Simulation summary

amorphous In-Ga-Zn oxide (In:Ga:Zn = 2:1:1), O atom (bonded to 1 In, 2 Ga and 1 Zn at 1.92 to 2.29 Å), defect-free, quenched sample 8 | LAK on r2SCAN geometries (remark: such values missed their lab check; a learned potential made the glass) | quadrupole coupling C_Q of ¹⁷O 1.50 MHz
Re interstitial in a-W₅₀Si₂₀N₃₀, relaxed from the largest voids, mean over sites | DFT-r2SCAN (remark: this method missed its lab check; a learned potential made the glass; an estimate, as the glass settled further at some sites; a lower path may be missing; single hops understate the barrier to diffusion) | solution energy at the easiest hop's saddle (against bulk Re) 2.58 eV
the reaction Mo(NH)(PF3)* → Mo(PF3)* + NH* on Mo/N-terminated β-Mo2N(001) | harmonic transition-state theory on r2SCAN+rVV10//rev-vdW-DF2 (remark: the same calculation in rev-vdW-DF2 missed its lab check on barriers; close to its periodic image, so may depend on the cell's size; only an estimate, as no saddle converged) | log10 of the forward rate constant in s⁻¹ (200 °C) 7.9 | log10 of the forward rate constant in s⁻¹ (300 °C) 9.1 | log10 of the forward rate constant in s⁻¹ (400 °C) 9.9 | log10 of the backward rate constant in s⁻¹ (300 °C, per site at unit coverages) 13.1
reaction HI* → H* + I* on Ru(0001) precovered with 1.9 (Cp) per nm², 1.59 nm² cell | optB88-vdW//rev-vdW-DF2 (remark: the same calculation in rev-vdW-DF2 missed its lab check on clean surfaces' barriers; any barrier to entering the layer is left out) | energy of the transition state relative to the gas-phase reactant -0.46 eV